At the r²SCAN+rVV10 level, lone tungsten atom on a free-standing one-layer 1T-PtS2 membrane with two S vacancies, one in each face and as near each other as possible (adsorbed state, 46-atom supercell of the sheet) shows a highest filled level relative to the vacuum (on the atom's side) of -5.89 eV and a lowest empty level relative to the vacuum (on the atom's side) of -5.64 eV.

According to PBEsol on HSE06 geometries, an O vacancy defect neighboring Cl at the O position (Vac_O–Cl_O) in monoclinic ZrO2 (charge -2, spin 1/2, on the O site with 4 Zr at a mean 2.21 Å and the O site with 3 Zr at a mean 2.09 Å, about C1 symmetry, nucleus: Zr with 7 O at 2.05 to 2.40 Å, 5.65 Å from the atom with the most spin) has a net spin on the atom (in its Voronoi cell) of -0.005 electrons.

At the r²SCAN+rVV10 level, a full inhibitor layer of phenylphosphonic acid (bound by PhPO3H2 + OH* → PC6H5O3* + H* + H2O) on OH-terminated amorphous HfO2 (6.7 OH nm⁻²) (3.3 molecules per nm² in a 1.19 nm² surface cell) (remark: one patch of a glass that a learned potential made; some protons have moved; the first product reacted further) shows a fraction of the surface covered by the molecules' van der Waals spheres of 0.89, a diameter of the widest opening of 1.7 Å and a mean height of the molecules' top atoms above the surface of 5.3 Å.

At the r²SCAN+rVV10//rev-vdW-DF2 level, IrCl* + H* → Ir* + HCl* on IrAl(110) (mixed Al/Ir termination) (remark: this method puts whole depositions too far uphill) shows a reaction energy (each species adsorbed separately) of 2.16 eV.